CsNa2Bi [R-3m]; PBEsol; lowest optical phonon at the zone centre (negative if imaginary) 25.76 cm⁻¹
Ga6AlN3As4 [Imm2], shear strain of +2.25% between the [010] and [001] directions; r²SCAN; energy relative to the unstrained cell 1.917 meV/atom; shear stress 1.590 GPa
PbSn2HgTe4 [P2/m]; HSE06; density of states within about 0.4 eV of the Fermi level 0.259 states/eV per atom
InGaSSe [P63mc]; MACE-MPA-0+D3(BJ) (machine-learned potential); volume 26 Å³/atom
Sr3Ga3Ge2TaO14 [P321], +2% biaxial strain in the (0001) plane; HSE06; calculated smallest direct gap 5.330 eV; energy relative to the unstrained cell 5.316 meV/atom; mean in-plane stress, positive in tension 3.039 GPa
MgMnO3 [Cmcm]; vdW-DF2 (remark: not the ground state); net magnetic moment 0.6 μB/atom
SnZn4SeTe4 [I4/mmm]; r²SCAN; volume 24 Å³/atom
SrPdIrAl5 [Imm2]; PET-OMat-S (machine-learned potential); shear modulus (Hill average) 38.04 GPa; Young's modulus (Hill average) 97.68 GPa; Poisson's ratio (Hill average) 0.284; longitudinal speed of sound in a polycrystal 4.727 km/s; transverse speed of sound in a polycrystal 2.597 km/s; elastic Debye temperature 322.0 K
Ti4PbN2 [Cmcm], lattice fixed to that of Ti4GeN2; r²SCAN; mean distance to the nearest neighbour 2.152 Å; mean distance from the Pb site to its 6 nearest neighbours 2.682 Å
CuGaSnSe4 [Imma]; r²SCAN; volume 23 Å³/atom
Mo3Ir2Cu3 [R32]; HSE06; calculated band gap 0.0 eV
WSSe [Cm]; r²SCAN+D3(BJ); density 8.456 g/cm³; mean distance to the nearest neighbour 2.443 Å; lattice constant a 12.90 Å; lattice constant b 3.236 Å; lattice constant c 5.590 Å; β of the conventional cell 96.92 °
MgPbSe2 [C2/m]; PBEsol; calculated smallest direct gap 1.352 eV
Hf6TlGaN [F-43m]; HSE12s; density of states within about 0.2 eV of the Fermi level 0.641 states/eV per atom
C5H5BO4 [P21/c], ε_biax = +2.4% in the (001) plane, all other strains zero; DD-RSH-CAM; calculated smallest direct gap 5.510 eV
Mn2W7 [P-3m1]; optPBE-vdW; volume 15 Å³/atom